DFT results

(112̄0) I1 O6 Pt1 Rb1 surface in P312, no. 149, thickness t = 5.2 Å by r²SCAN => electron affinity χ 4.72 eV